Formula; Space group; System; Theory; Result
rhombohedral ordered Cd0.8Zn0.2Te; #160; -; AMSET without the carriers' screening of phonons (r²SCAN's bands fitted to HSE06's, with spin-orbit coupling); "AMSET electron drift mobility at T = 600 K 217 cm²/Vs; AMSET thermopower at n = 10¹⁹ cm⁻³ and T = 600 K -134 uV/K; μ_e (AMSET, 600 K, second-best axis) 238 cm²/Vs; inverse electron lifetime due to polar phonons in the impurity-free crystal at 600 K 58.1 per ps; polar optical phonon (POP) fraction of intrinsic electron scattering at 600 K 95 %; electrical conductivity σ calculated with AMSET for 10¹⁹ cm⁻³ electron doping at 600 K 230 S/cm"
tetragonal ordered Hg0.25Zn0.75Te; #121; temperature: 600, bands: hse06, carriers: electrons, doping: 19; AMSET without the carriers' screening of phonons (r²SCAN's bands fitted to HSE06's, with spin-orbit coupling); "AMSET electron drift mobility at T = 600 K 261 cm²/Vs; μ_e (AMSET, 600 K, second-best axis) 267 cm²/Vs; polar optical phonon (POP) fraction of intrinsic electron scattering at 600 K 95 %; inverse electron lifetime due to polar phonons in the impurity-free crystal at 600 K 54.5 per ps; μ_e (n = 10¹⁹ cm⁻³, 600 K, AMSET) 180 cm²/Vs; electrical conductivity σ calculated with AMSET for 10¹⁹ cm⁻³ electron doping at 600 K 288 S/cm"
orthorhombic AuAsS; #29; -; AMSET without the carriers' screening of phonons (r²SCAN's bands fitted to HSE06's, with spin-orbit coupling); "AMSET electron drift mobility at T = 600 K 123 cm²/Vs; AMSET power factor at 600 K and optimal electron doping 30.4 μW/(cm K²); AMSET thermopower at n = 10¹⁹ cm⁻³ and T = 600 K -352 uV/K; peak n-type ZT at 600 K with an assumed lattice thermal conductivity 1.05; μ_e (AMSET, 600 K, second-best axis) 130 cm²/Vs; inverse electron lifetime due to polar phonons in the impurity-free crystal at 600 K 27.4 per ps"
ZnIn2SnP4; I-42m; -; AMSET without the carriers' screening of phonons (r²SCAN's bands fitted to HSE06's, with spin-orbit coupling); "AMSET electron drift mobility at T = 600 K 621 cm²/Vs; AMSET power factor at 600 K and optimal electron doping 10.1 μW/(cm K²); AMSET thermopower at n = 10¹⁹ cm⁻³ and T = 600 K -142 uV/K; peak n-type ZT at 600 K with an assumed lattice thermal conductivity 0.43; μ_e (AMSET, 600 K, second-best axis) 621 cm²/Vs; inverse electron lifetime due to polar phonons in the impurity-free crystal at 600 K 20.9 per ps"
tetragonal ordered Mg0.75Hg0.25Te; #121; temperature: 600, bands: hse06, carriers: electrons, doping: 19; AMSET without the carriers' screening of phonons (r²SCAN's bands fitted to HSE06's, with spin-orbit coupling); "AMSET electron drift mobility at T = 600 K 61 cm²/Vs; μ_e (AMSET, 600 K, second-best axis) 64 cm²/Vs; polar optical phonon (POP) fraction of intrinsic electron scattering at 600 K 98 %; inverse electron lifetime due to polar phonons in the impurity-free crystal at 600 K 133.6 per ps; μ_e (n = 10¹⁹ cm⁻³, 600 K, AMSET) 49 cm²/Vs; electrical conductivity σ calculated with AMSET for 10¹⁹ cm⁻³ electron doping at 600 K 78 S/cm"
trigonal PdBiSbO6; #149; -; AMSET without the carriers' screening of phonons (r²SCAN's bands fitted to HSE06's, with spin-orbit coupling); "AMSET electron drift mobility at T = 600 K 14 cm²/Vs; AMSET power factor at 600 K and optimal electron doping 2.6 μW/(cm K²); AMSET thermopower at n = 10¹⁹ cm⁻³ and T = 600 K -280 uV/K; peak n-type ZT at 600 K with an assumed lattice thermal conductivity 0.13; μ_e (AMSET, 600 K, second-best axis) 14 cm²/Vs; inverse electron lifetime due to polar phonons in the impurity-free crystal at 600 K 241.5 per ps"
monoclinic SnLi2Se3; #9; -; AMSET without the carriers' screening of phonons (r²SCAN's bands fitted to HSE06's, with spin-orbit coupling); "AMSET electron drift mobility at T = 600 K 21 cm²/Vs; AMSET thermopower at n = 10¹⁹ cm⁻³ and T = 600 K -256 uV/K; μ_e (AMSET, 600 K, second-best axis) 16 cm²/Vs; inverse electron lifetime due to polar phonons in the impurity-free crystal at 600 K 171.3 per ps; polar optical phonon (POP) fraction of intrinsic electron scattering at 600 K 90 %; electrical conductivity σ calculated with AMSET for 10¹⁹ cm⁻³ electron doping at 600 K 27 S/cm"
Ba2ZnAs2; Ibam; -; AMSET without the carriers' screening of phonons (r²SCAN's bands fitted to HSE06's, with spin-orbit coupling); "AMSET electron drift mobility at T = 600 K 13 cm²/Vs; AMSET power factor at 600 K and optimal electron doping 11.9 μW/(cm K²); AMSET thermopower at n = 10¹⁹ cm⁻³ and T = 600 K -345 uV/K; peak n-type ZT at 600 K with an assumed lattice thermal conductivity 0.29; μ_e (AMSET, 600 K, second-best axis) 13 cm²/Vs; inverse electron lifetime due to polar phonons in the impurity-free crystal at 600 K 218.4 per ps"
Sc3GaS6; R3; -; AMSET without the carriers' screening of phonons (r²SCAN's bands fitted to HSE06's, with spin-orbit coupling); "AMSET electron drift mobility at T = 600 K 5 cm²/Vs; AMSET power factor at 600 K and optimal electron doping 9.5 μW/(cm K²); AMSET thermopower at n = 10¹⁹ cm⁻³ and T = 600 K -497 uV/K; peak n-type ZT at 600 K with an assumed lattice thermal conductivity 0.45; μ_e (AMSET, 600 K, second-best axis) 6 cm²/Vs; inverse electron lifetime due to polar phonons in the impurity-free crystal at 600 K 325.1 per ps"
2H-indium(II) selenide; #194; -; AMSET without the carriers' screening of phonons (r²SCAN's bands fitted to HSE06's, with spin-orbit coupling); "AMSET electron drift mobility at T = 600 K 230 cm²/Vs; AMSET power factor at 600 K and optimal electron doping 5.5 μW/(cm K²); AMSET thermopower at n = 10¹⁹ cm⁻³ and T = 600 K -148 uV/K; peak n-type ZT at 600 K with an assumed lattice thermal conductivity 0.27; μ_e (AMSET, 600 K, second-best axis) 200 cm²/Vs; inverse electron lifetime due to polar phonons in the impurity-free crystal at 600 K 53.5 per ps"
YCuTe2; P2/m; -; AMSET without the carriers' screening of phonons (r²SCAN's bands fitted to HSE06's, with spin-orbit coupling); "AMSET electron drift mobility at T = 600 K 44 cm²/Vs; AMSET power factor at 600 K and optimal electron doping 7.1 μW/(cm K²); AMSET thermopower at n = 10¹⁹ cm⁻³ and T = 600 K -261 uV/K; peak n-type ZT at 600 K with an assumed lattice thermal conductivity 0.28; μ_e (AMSET, 600 K, second-best axis) 36 cm²/Vs; inverse electron lifetime due to polar phonons in the impurity-free crystal at 600 K 99.4 per ps"
Ba2ZnWO6; Fm-3m; -; AMSET without the carriers' screening of phonons (r²SCAN's bands fitted to HSE06's, with spin-orbit coupling); "AMSET electron drift mobility at T = 600 K 2 cm²/Vs; AMSET power factor at 600 K and optimal electron doping 3.3 μW/(cm K²); AMSET thermopower at n = 10¹⁹ cm⁻³ and T = 600 K -500 uV/K; peak n-type ZT at 600 K with an assumed lattice thermal conductivity 0.18; μ_e (AMSET, 600 K, second-best axis) 2 cm²/Vs; inverse electron lifetime due to polar phonons in the impurity-free crystal at 600 K 568.6 per ps"
cubic ordered Mg0.25Cd0.75Se; #215; -; AMSET without the carriers' screening of phonons (r²SCAN's bands fitted to HSE06's, with spin-orbit coupling); "AMSET electron drift mobility at T = 600 K 104 cm²/Vs; AMSET power factor at 600 K and optimal electron doping 3.5 μW/(cm K²); AMSET thermopower at n = 10¹⁹ cm⁻³ and T = 600 K -162 uV/K; peak n-type ZT at 600 K with an assumed lattice thermal conductivity 0.18; μ_e (AMSET, 600 K, second-best axis) 104 cm²/Vs; inverse electron lifetime due to polar phonons in the impurity-free crystal at 600 K 101.2 per ps"
BiGeTe3; P-31m; temperature: 600, bands: hse06, carriers: electrons, doping: 19; AMSET without the carriers' screening of phonons (r²SCAN's bands fitted to HSE06's, without spin-orbit coupling); "AMSET electron drift mobility at T = 600 K 111 cm²/Vs; μ_e (AMSET, 600 K, second-best axis) 108 cm²/Vs; polar optical phonon (POP) fraction of intrinsic electron scattering at 600 K 96 %; inverse electron lifetime due to polar phonons in the impurity-free crystal at 600 K 73.6 per ps; μ_e (n = 10¹⁹ cm⁻³, 600 K, AMSET) 99 cm²/Vs; electrical conductivity σ calculated with AMSET for 10¹⁹ cm⁻³ electron doping at 600 K 159 S/cm"
tetragonal In2ZnGeN4; #121; -; AMSET without the carriers' screening of phonons (r²SCAN's bands fitted to HSE06's, with spin-orbit coupling); "AMSET electron drift mobility at T = 600 K 266 cm²/Vs; AMSET power factor at 600 K and optimal electron doping 4.7 μW/(cm K²); AMSET thermopower at n = 10¹⁹ cm⁻³ and T = 600 K -140 uV/K; peak n-type ZT at 600 K with an assumed lattice thermal conductivity 0.23; μ_e (AMSET, 600 K, second-best axis) 264 cm²/Vs; inverse electron lifetime due to polar phonons in the impurity-free crystal at 600 K 40.7 per ps"
monoclinic RuBiTe; #14; temperature: 600, bands: hse06, carriers: electrons, doping: 19; AMSET without the carriers' screening of phonons (r²SCAN's bands fitted to HSE06's, without spin-orbit coupling); "AMSET electron drift mobility at T = 600 K 56 cm²/Vs; μ_e (AMSET, 600 K, second-best axis) 62 cm²/Vs; polar optical phonon (POP) fraction of intrinsic electron scattering at 600 K 91 %; inverse electron lifetime due to polar phonons in the impurity-free crystal at 600 K 43.8 per ps; μ_e (n = 10¹⁹ cm⁻³, 600 K, AMSET) 49 cm²/Vs; electrical conductivity σ calculated with AMSET for 10¹⁹ cm⁻³ electron doping at 600 K 79 S/cm"
SnS2; Fd-3m; -; AMSET without the carriers' screening of phonons (r²SCAN's bands fitted to HSE06's, with spin-orbit coupling); "AMSET electron drift mobility at T = 600 K 18 cm²/Vs; AMSET power factor at 600 K and optimal electron doping 11.4 μW/(cm K²); AMSET thermopower at n = 10¹⁹ cm⁻³ and T = 600 K -377 uV/K; peak n-type ZT at 600 K with an assumed lattice thermal conductivity 0.44; μ_e (AMSET, 600 K, second-best axis) 18 cm²/Vs; inverse electron lifetime due to polar phonons in the impurity-free crystal at 600 K 206.9 per ps"
chalcopyrite magnesium silicon arsenide; #122; -; AMSET without the carriers' screening of phonons (r²SCAN's bands fitted to HSE06's, with spin-orbit coupling); "AMSET electron drift mobility at T = 600 K 115 cm²/Vs; AMSET power factor at 600 K and optimal electron doping 19.3 μW/(cm K²); AMSET thermopower at n = 10¹⁹ cm⁻³ and T = 600 K -262 uV/K; peak n-type ZT at 600 K with an assumed lattice thermal conductivity 0.47; μ_e (AMSET, 600 K, second-best axis) 118 cm²/Vs; inverse electron lifetime due to polar phonons in the impurity-free crystal at 600 K 39.6 per ps"
β-gallium monosulfide; -; -; AMSET without the carriers' screening of phonons (r²SCAN's bands fitted to HSE06's, with spin-orbit coupling); "AMSET electron drift mobility at T = 600 K 36 cm²/Vs; AMSET power factor at 600 K and optimal electron doping 23.8 μW/(cm K²); AMSET thermopower at n = 10¹⁹ cm⁻³ and T = 600 K -424 uV/K; peak n-type ZT at 600 K with an assumed lattice thermal conductivity 0.85; μ_e (AMSET, 600 K, second-best axis) 40 cm²/Vs; inverse electron lifetime due to polar phonons in the impurity-free crystal at 600 K 91.5 per ps"
tetragonal ordered Mg0.8Zn0.2Se; #82; temperature: 600, bands: hse06, carriers: electrons, doping: 19; AMSET without the carriers' screening of phonons (r²SCAN's bands fitted to HSE06's, with spin-orbit coupling); "AMSET electron drift mobility at T = 600 K 68 cm²/Vs; μ_e (AMSET, 600 K, second-best axis) 67 cm²/Vs; polar optical phonon (POP) fraction of intrinsic electron scattering at 600 K 96 %; inverse electron lifetime due to polar phonons in the impurity-free crystal at 600 K 118.6 per ps; μ_e (n = 10¹⁹ cm⁻³, 600 K, AMSET) 51 cm²/Vs; electrical conductivity σ calculated with AMSET for 10¹⁹ cm⁻³ electron doping at 600 K 82 S/cm"
tetragonal ordered Mg0.5Hg0.5Te; #122; temperature: 600, bands: hse06, carriers: electrons, doping: 19; AMSET without the carriers' screening of phonons (r²SCAN's bands fitted to HSE06's, with spin-orbit coupling); "AMSET electron drift mobility at T = 600 K 103 cm²/Vs; μ_e (AMSET, 600 K, second-best axis) 103 cm²/Vs; polar optical phonon (POP) fraction of intrinsic electron scattering at 600 K 97 %; inverse electron lifetime due to polar phonons in the impurity-free crystal at 600 K 112.1 per ps; μ_e (n = 10¹⁹ cm⁻³, 600 K, AMSET) 84 cm²/Vs; electrical conductivity σ calculated with AMSET for 10¹⁹ cm⁻³ electron doping at 600 K 135 S/cm"
tetragonal BeCdSe2; #122; temperature: 600, bands: hse06, carriers: electrons, doping: 19; AMSET without the carriers' screening of phonons (r²SCAN's bands fitted to HSE06's, with spin-orbit coupling); "AMSET electron drift mobility at T = 600 K 82 cm²/Vs; μ_e (AMSET, 600 K, second-best axis) 84 cm²/Vs; polar optical phonon (POP) fraction of intrinsic electron scattering at 600 K 97 %; inverse electron lifetime due to polar phonons in the impurity-free crystal at 600 K 99.0 per ps; μ_e (n = 10¹⁹ cm⁻³, 600 K, AMSET) 63 cm²/Vs; electrical conductivity σ calculated with AMSET for 10¹⁹ cm⁻³ electron doping at 600 K 102 S/cm"
Cu2MgGeTe4; I-42m; temperature: 600, carriers: electrons, doping: 19; AMSET, without screening, in r²SCAN with spin-orbit coupling; "AMSET electron drift mobility at T = 600 K 128 cm²/Vs; AMSET thermopower at n = 10¹⁹ cm⁻³ and T = 600 K -225 uV/K"
orthorhombic ZnCu2GeTe2S2; #31; temperature: 600, carriers: electrons, doping: 19; AMSET, without screening, in r²SCAN with spin-orbit coupling; "AMSET electron drift mobility at T = 600 K 24 cm²/Vs; AMSET thermopower at n = 10¹⁹ cm⁻³ and T = 600 K -438 uV/K; AMSET power factor at 600 K and optimal electron doping 16.6 μW/(cm K²)"